substitutional Ru on the Si site at the Si-terminated CoSi2(111)/Ti(0001) coincidence interface, lowest-energy site, 1 solute atom per 0.86 nm², 7:12 coincidence of surface unit cells, 10.9° in-plane rotation, Ti strained by -2.2% and -2.2%
functional: r2SCAN
remark: an idealized interface, with no sites tried inside the Ti; the partner has distorted; a lower, rearranged form isn't counted; the host has moments that may be an artifact; the interface was relaxed in a higher electronic state
shortest Ru-Ti distance from the solute: 2.37 Å
shortest Ru-Co distance from the solute: 2.43 Å
shortest Ru-Si distance from the solute: 2.75 Å
Bader charge of the Ru solute: -1.25 e
Hirshfeld magnetic moment of the Ru solute: 0.04 μB
Voronoi volume of the Ru solute: 12.9 Å³